gaseous CH3CHNNNHCH(CH3)2
functional: ωB97M-V//ωB97X-D3(BJ)
remark: not checked against measurements
adiabatic electron affinity: 0.63 eV

gaseous AlMe2Et, name: ethyldimethylaluminium
functional: PBE0-D3(BJ)//ωB97X-D3(BJ)
remark: not checked against measurements; the ion is at best metastable
adiabatic electron affinity: 0.02 eV
anion vertical detachment energy: 0.73 eV

gaseous CoCp(CO)2, name: dicarbonyl(cyclopentadienyl)cobalt
functional: CCSD(T)//ωB97X-D3(BJ)
remark: not checked against measurements
adiabatic electron affinity: 0.24 eV
anion vertical detachment energy: 1.05 eV

gaseous CoMe, name: methylcobalt
functional: r2SCAN-D4//ωB97X-D3(BJ)
remark: not checked against measurements; a ground state's spin is unsure
adiabatic electron affinity: 0.67 eV
anion vertical detachment energy: 0.75 eV

gaseous HfCp2(OH), name: bis(cyclopentadienyl)(hydroxo)hafnium
functional: ωB97M-V//ωB97X-D3(BJ)
remark: not checked against measurements; more diffuse functions might bind the anion more; the ion is at best metastable
adiabatic electron affinity: -0.05 eV
anion vertical detachment energy: 0.07 eV

gaseous NS, name: nitrogen monosulfide
functional: ωB97M-V//ωB97X-D3(BJ)
adiabatic electron affinity: 1.25 eV

gaseous GaH(NH3), name: amminehydridogallium
functional: ωB97M-V//ωB97X-D3(BJ)
remark: not checked against measurements; the ion is at best metastable; a dipole-bound anion wouldn't show in this basis
adiabatic electron affinity (the anion is in loosely held pieces): -0.12 eV

gaseous SiH3(OCH2CF3), name: (2,2,2-trifluoroethoxy)silane
functional: CCSD(T)//ωB97X-D3(BJ)
remark: not checked against measurements; the ion is at best metastable
adiabatic electron affinity: -0.71 eV
anion vertical detachment energy: 1.12 eV

gaseous SiPhF3, name: trifluoro(phenyl)silane
functional: ωB97M-V//ωB97X-D3(BJ)
remark: not checked against measurements; the ion is at best metastable; a dipole-bound anion wouldn't show in this basis
adiabatic electron affinity: -0.04 eV

gaseous GaBr2(NCMe), name: (acetonitrile)dibromogallium
functional: ωB97M-V//ωB97X-D3(BJ)
remark: not checked against measurements
adiabatic electron affinity (the anion is in loosely held pieces): 3.15 eV

gaseous ZnEt(tBu), name: (tert-butyl)(ethyl)zinc
functional: r2SCAN-D4//ωB97X-D3(BJ)
remark: not checked against measurements; the ion is at best metastable
adiabatic electron affinity: -0.21 eV
anion vertical detachment energy: 0.43 eV

gaseous GaMe3(OH2), name: aquatrimethylgallium
functional: r2SCAN-D4//ωB97X-D3(BJ)
remark: not checked against measurements; the ion is at best metastable; a dipole-bound anion wouldn't show in this basis
adiabatic electron affinity (the anion is in loosely held pieces): -0.03 eV

gaseous CHF=CH, name: 2-fluorovinyl radical
functional: PBE0-D3(BJ)//ωB97X-D3(BJ)
remark: this method's mean absolute error is over its lab check's limit
adiabatic electron affinity: 1.39 eV

gaseous ZnMe(NC4H8), name: methyl(pyrrolidino)zinc
functional: B2GP-PLYP-D3(BJ)//ωB97X-D3(BJ)
remark: not checked against measurements; the ion is at best metastable
adiabatic electron affinity: -0.31 eV
anion vertical detachment energy: 0.59 eV

gaseous Hf(NH2)2, name: diamidohafnium
functional: CCSD(T)//ωB97X-D3(BJ)
remark: not checked against measurements; the spin-orbit correction may lower a closed shell slightly too much; more diffuse functions might bind the anion more
adiabatic electron affinity: 0.11 eV

gaseous ZnH(hmds), name: (bis(trimethylsilyl)amido)hydridozinc
functional: ωB97M-V//ωB97X-D3(BJ)
remark: not checked against measurements; the ion is at best metastable
adiabatic electron affinity: -0.04 eV
anion vertical detachment energy: 1.09 eV